| crystal | space group | experimental value | method | remark | theoretical band gap [eV] |
|---|---|---|---|---|---|
| orthorhombic Al4Sb2Te2Se | Cmc21 | - | HSE06 | - | 2.45 |
| calcite-type AlBO3 | - | - | HSEsol | - | 7.90 |
| LaF3 | Pnma | LaF3 (P-3c1): band gap 9.7 eV | HSE06 | - | 9.75 |
| PaCoSn | F-43m | - | HSE06 | - | 0.92 |
| triclinic Mg2TcB6F24 | P-1 | - | HSE06 | - | 4.57 |
| monoclinic Zn2Hg2Se3S | C2 | - | DD-r2SCANH with spin-orbit coupling | - | 1.16 |
| tetragonal Sc2Sr3O5Cl2 | I4/mmm | - | HSE06 | - | 5.78 |
| orthorhombic CuK2P | Cmcm | - | r2SCAN+rVV10 | - | 1.29 |
| cubic ordered Cd0.875Zn0.125Te | F-43m | - | HSE06 | - | 1.61 |
| BaSc2Zr2C3 | P21/m | - | r2SCAN | - | 0.00 |
| monoclinic GaSc15Zn7RaO32 | Cm | - | r2SCANh | - | 4.84 |
| monoclinic Ba3CsSi4 | P21/m | - | r2SCAN+rVV10 | - | 0.00 |
| monoclinic Lu12AuTa3O28 | P2 | - | r2SCANh | - | 2.00 |
| tetragonal Na4Al3Ge3O14N | P-4 | - | HSE06 | - | 4.96 |
| tetragonal Ag2Mg4Ba3 | I4/mcm | - | r2SCAN+rVV10 | - | 0.00 |
| monoclinic CdHg3Ca2O6 | C2/m | - | HSE06 | - | 3.28 |
| triclinic SrPbAl4O14B4 | P-1 | - | HSE06 | - | 5.40 |
| triclinic LiSiSe2 | P-1 | - | an optimally tuned hybrid with spin-orbit coupling | - | 3.32 |
| orthorhombic Mo2W3Mg4N10H2 | Cmcm | - | HSE06 | - | 1.53 |
| tetragonal SiTe4O4F20 | I-4 | - | HSE06 | - | 6.04 |
| tetragonal HfPb2O4 | P42/mbc | - | an optimally tuned hybrid with spin-orbit coupling | - | 3.59 |
| monoclinic Pr3CBr5 | C2/m | - | r2SCANh | 4f levels left out | 2.84 |
| rhombohedral ScB3C3 | R-3c | - | r2SCAN | - | 0.00 |
| triclinic Ta2La9PoO21 | P1 | - | r2SCANh | - | 1.89 |
| Na7Ga9S16 | P1 | - | HSE06 | - | 3.02 |
| triclinic Ag2Te3O8 | P-1 | - | HSE06 | - | 3.51 |
| monoclinic HfMgLi2O4 | P2/c | - | HSE06 | - | 6.73 |
| tetragonal AlSc3 | P4/mmm | - | r2SCAN | - | 0.00 |
| rhombohedral TiBaO3 | - | TiBaO3 (P4mm): band gap 3.2 eV (undoped) | HSE06 | - | 3.96 |
| ZnTa2F12 | R-3 | - | HSE06 | - | 8.40 |
| WO3 | Pbcm | WO3 (P21/c): band gap 2.8 eV (n-type) | HSE06 | - | 2.70 |
| monoclinic MgLaNaTeO6 | P21 | - | PBEsol | - | 2.88 |